Calculations on tetragonal CaRh₂Al [P4/mmm] with r2SCAN yield a width of hyperbolic range of 0.00 eV and a mean interband ε2 from 800 to 2500 nm of 28.
Calculations on orthorhombic NiCuZn₂ [Pmmn] with r2SCAN yield a width of hyperbolic range of 0.00 eV and a mean interband ε2 from 800 to 2500 nm of 20.
With r2SCAN, we obtain for tetragonal Sr₂RhZn₃Ge₄ [P4̄m2] a width of hyperbolic range of 0.00 eV and a mean interband ε2 from 800 to 2500 nm of 33.
Calculations on tetragonal BaAg₂In₆ [P4/mmm] with r2SCAN yield a width of hyperbolic range of 0.00 eV and a mean interband ε2 from 800 to 2500 nm of 55.
Calculations on Zr3Cu2 [I4/mmm] with r2SCAN yield a width of hyperbolic range of 0.00 eV and a mean interband ε2 from 800 to 2500 nm of 40.
Calculations on monoclinic Sr₃Ag₂In₄ [C2/m] with r2SCAN yield a width of hyperbolic range of 0.00 eV and a mean interband ε2 from 800 to 2500 nm of 26.
Calculations on Ca2Sn3 [Cmce] with r2SCAN yield a width of hyperbolic range of 1.02 eV and a mean interband ε2 from 800 to 2500 nm of 25.
With r2SCAN, we obtain for orthorhombic Sr₃Ga₉Al₂ [Immm] a width of hyperbolic range of 0.00 eV and a mean interband ε2 from 800 to 2500 nm of 36.
With r2SCAN, we obtain for RuAlSi [P-1] a width of hyperbolic range of 0.00 eV and a mean interband ε2 from 800 to 2500 nm of 5.9.
Calculations on tetragonal SrNi₂As₂ [I4/mmm] with r2SCAN yield a width of hyperbolic range of 0.00 eV and a mean interband ε2 from 800 to 2500 nm of 26.
Calculations on orthorhombic La₂Mg₄NiRu [Amm2] with r2SCAN yield a width of hyperbolic range of 0.00 eV and a mean interband ε2 from 800 to 2500 nm of 39.
With r2SCAN, we obtain for rhombohedral LaCu₄P₂ [R3̄m] a width of hyperbolic range of 0.00 eV and a mean interband ε2 from 800 to 2500 nm of 10.